First-principles data

gas-phase dissociation MnCp(CO)2(PF3)⁻ → MnCp(CO)(PF3)⁻ + CO by ωB97M-V//ωB97X-D3(BJ) (remark: not checked against measurements; the double hybrid and the other functionals disagree) -> dissociation energy D_0 0.75 eV